At the vdW-DF-cx level, Tm2GeI2 [R-3m] shows a formation enthalpy of -1.23 eV atom⁻¹.
At the DFT (r2SCAN) level, Ir3Zn2Ge [P-3m1] shows a formation enthalpy of -0.28 eV atom⁻¹.
According to DFT (r2SCAN), PdGeS [Pca2_1] has a formation enthalpy of -0.49 eV atom⁻¹.
According to DFT (r2SCAN), Cu2MnSn [Fm-3m] has a formation enthalpy of 0.01 eV atom⁻¹.
At the r²SCAN+rVV10 level, HgB2S4 [P-1] shows a formation enthalpy of -0.37 eV atom⁻¹.
According to DFT (r2SCAN), C54 TiGe2 [Fddd] has a formation enthalpy of -0.39 eV atom⁻¹.
At the r²SCAN+rVV10 level, GaGeTe [P-3m1] shows a formation enthalpy of -0.26 eV atom⁻¹.
At the DFT-PBEsol level, Ag2AlBS4 [I-4] shows a formation enthalpy of -0.52 eV atom⁻¹.